Q: What does optB86b-vdW give for a bilayer of SnSSe (Se-Sn-S from the bottom) on ZrS₂ in AbC CaB stacking (atomic planes listed from the bottom, A/B/C for anions, layers strained to share one in-plane unit cell) (remark: not checked against measurements; sensitive to the choice of valence shells)?
A: The total energy relative to the AbC AbC-stacked bilayer is 72.64 meV per unit cell and the vdW gap d_vdW (atomic plane to atomic plane) is 3.562 Å.

Task: estimate the rev-vdW-DF2 result for a parallel bilayer of MgCl2 in AbC CaB stacking (stacking listed bottom to top, anions in uppercase) (remark: not checked against measurements).
Answer: total energy relative to the AbC AbC-stacked bilayer 44.99 meV per unit cell and vdW gap d_vdW (atomic plane to atomic plane) 3.618 Å

Q: What does HSE06-D3(BJ) on r2SCAN+rVV10 geometries give for a vertically stacked bilayer of SnSSe over HfSe₂ (SnSSe ordered S-Sn-Se from below) at the midway point between AbC AbC and AbC BcA stacking (atomic planes listed from the bottom, A/B/C for anions, layers strained to share one in-plane unit cell) (remark: not checked against measurements; sensitive to the layer spacing, which this method didn't relax)?
A: The total energy relative to the AbC AbC-stacked bilayer is 39.05 meV per unit cell.